Simulation summary

protonolysis reaction SiHCl₃(g) + CH₃C(O)OH(g) → SiCl₃OC(CH₃)(O)(g) + H₂(g) / PBE0-D3(BJ)//ωB97X-D3(BJ) (remark: the same calculation in ωB97M-V missed its lab check on activation energies) / activation enthalpy at 298 K (from separated reactants, singlet path): 67.4 kJ/mol
abstraction reaction RuH₂(PF₃)₄ + CH₃ → RuH(PF₃)₄ + CH₄ in the gas phase / PW6B95-D3(BJ)//ωB97X-D3(BJ) (remark: the same calculation in ωB97M-V missed its lab check on activation energies) / activation enthalpy at 298 K (from separated reactants, doublet path): -4.6 kJ/mol